Calculated properties

| crystal | space group | case | theory | lowest optical-branch frequency at the BZ center (negative for an imaginary mode) [cm⁻¹] | mean electronic dielectric constant ε_∞ | orientationally averaged refractive index in the long-wavelength limit |
|---|---|---|---|---|---|---|
| RhAsSe | P213 | (111) in-plane biaxial strain of +1.5%, no out-of-plane cell relaxation | r²SCAN | 125.1 | 19.40 | 4.404 |